Formula; Space group; System; Theory; Remark; Result
Ba-Au compound BaAu; P6_3/mmc, #194; (10-12) slab; GGA-PBE; -; E_vac − E_F 2.43 eV
GaAs containing 10^18.45 Zn atoms/cm³, grown at 900 °C and anion richness 0.4 (0 = anion-poor, 1 = anion-rich); -; -; VASP (PBEsol with hybrid band edges); in holes, at the solubility limit; base-10 logarithm of the doping limit per cm³ 19.92
Ti-Nb-Cu compound TiNb3Cu2; P4mm, #99; -; r2SCAN meta-GGA; -; total DOS at the Fermi energy 0.833 per eV per atom
Ba-La-Bi compound Ba3LaBi2; Cmcm, #63; -; GGA-PBE; -; "density 6.24 g/cm³; cohesive energy E_c 3.26 eV atom⁻¹; total DOS at the Fermi energy 0.83 per eV per atom"
KNaMoO4; Cmcm; -; DFT-LDA; -; cell volume per atom 15.6 Å³ per atom
NbNa3I2F6; P-3, #147; (01-13) slab; r2SCAN+rVV10; may be polar; specific surface energy 0.28 J/m²
vanadium gold aluminum carbide V6Au4Al2C3; R-3m, #166; -; r2SCAN meta-GGA; -; "density 9.96 g/cm³; cohesive energy E_c 5.22 eV atom⁻¹; total DOS at the Fermi energy 0.548 per eV per atom"
Mo3O2S6; P321, #150; -; r2SCAN+D4; -; cell volume per atom 18.2 Å³ per atom
ThSiTe; P4/nmm; -; r2SCAN+rVV10; -; ΔH_f -0.99 eV atom⁻¹
RhBO3; R-3c, #167; -; r2SCAN+rVV10; -; magnetic moment per atom 0.00 μB/atom
Si: silicon with 1 Al, 1 Si and 1 H added, in charge state +2, structure c7b8d5; -; -; our DFT code (PBEsol); -; energy change from the start -0.68 eV
sodium thorium arsenide Na2ThAs2; P6_3/mmc, #194; -; r2SCAN meta-GGA; -; calculated direct band gap 0.99 eV